First-principles data

Task: estimate the r2SCAN result for MoNiAg2Al6 [Amm2] (-1% uniaxial strain along [100]).
Answer: longest Al bond length in the first coordination shell 3.197 Å and mean transverse strain ε_trans 0.308 %

Q: What does Hartree-Fock give for Sr6TeS4Se [C2/m]?
A: The theoretical direct gap Eg,dir is 9.087 eV.

Q: What does PBEsol give for AuNa2AsS4 [Pmn2_1, #31] (at the lattice parameters of AgNa2AsS4)?
A: The mh* (harmonic average over directions) is 1.157 mₑ.

In the lab, unstrained PtSn (B8_1, P63/mmc) shows a band gap of 0 eV (a metal, no gap).
Task: estimate the BLYP result for NiAs-type PtSn [P6_3/mmc, #194] ((11-20) plane strained biaxially by +2.25%).
Answer: theoretical band gap 0.0 eV

Q: What does MACE-MPA-0 (machine-learned potential) give for Ir3Co13 [Cmm2, #35]?
A: The mean atomic volume is 12 Å^3/atom.

Q: What does PBEsol give for Ba4Zr3O10 [I4/mmm]?
A: The mean atomic volume is 15 Å^3/atom.

Q: What does r2SCAN give for BaRu2Ge2 [Fddd, #70] ((010) plane strained biaxially by +1.5%)?
A: The mean atomic volume is 22 Å^3/atom.

Q: What does PET-OMAD-S+D3(BJ) (machine-learned potential) give for C3Br5AuClN [P2_1/m, #11]?
A: The formation enthalpy is 0.1 eV/atom.

Q: What does r2SCAN give for Mg2CoAl [P63/mmc]?
A: The mean atomic volume is 17 Å^3/atom.

Q: What does PET-MAD-S 1.6 (machine-learned potential) give for CaGa2S4 [I4/m]?
A: The B0 is 29 GPa.

As measured, Al3Ni2 (P-3m1) has a formation enthalpy of -282.4 kJ/mol (hexagonal, 298 K).
Q: What does PBEsol give for δ-Al3Ni2?
A: The formation enthalpy is -0.6 eV/atom.

Q: What does r2SCAN give for Hg3HfSe2Br6 [P21/c]?
A: The mh* (harmonic average over directions) is 1.674 mₑ.

Q: What does r2SCAN+D3(BJ) give for Nb2CSe2 [R-3m, #166] ((0001) plane strained biaxially by -2%)?
A: The mean atomic volume is 17 Å^3/atom.

Q: What does r2SCAN give for Ba3SSe2 [P-3m1, #164]?
A: The mh* (harmonic average over directions) is 0.571 mₑ.

Q: What does r2SCAN give for Pt4Ru5 [I4/mmm, #139]?
A: The density ρ is 16.54 g cm⁻³, the mean distance to the closest neighbouring atom is 2.682 Å, the lattice constant a is 2.709 Å, the unit-cell parameter c is 35.20 Å and the average distance from the Pt site to its 12 nearest neighbors is 2.772 Å.

Q: What does rev-vdW-DF2 give for InC4S2F2 [P-1, #2]?
A: The theoretical band gap is 0.0 eV.